First-principles data

| Formula | Space group | Case | Theory | Remark | Shortest Ti–X distance (X in the first shell) [Å] | Maximum distance from Ti to its first-shell neighbors [Å] |
|---|---|---|---|---|---|---|
| HfTiMo2Si8 | Pm | - | r2SCAN meta-GGA | - | 2.569 | 2.827 |
| monoclinic TiWO₄ | C2/m, No. 12 | - | DFT (PBE) | - | 1.937 | 1.987 |
| monoclinic NbV₂TiO₈ | Pm, No. 6 | +2.25% shear strain between [010] and [100] | DFT (PBE) | doubtful: the cells may differ in a second way, such as a distortion that only some of them made, so their differences needn't come from the stated change | 1.878 | 1.974 |
| monoclinic Ti₃HfO₈ | Cm, No. 8 | - | DFT (PBEsol) | - | 1.741 | 2.139 |
| monoclinic VTi₃O₈ | C2/m, No. 12 | - | DFT (PBEsol) | - | 1.927 | 1.979 |
| monoclinic TiZr₃N₂ | Pm, No. 6 | - | DFT (PBEsol) | - | 2.091 | 2.102 |
| monoclinic NiTi₂HfSi₄ | Pm, No. 6 | - | DFT (PBEsol) | - | 2.585 | 2.785 |
| monoclinic Ti₃CN₂ | P2₁/m, No. 11 | - | DFT (PBE) | - | 2.112 | 2.158 |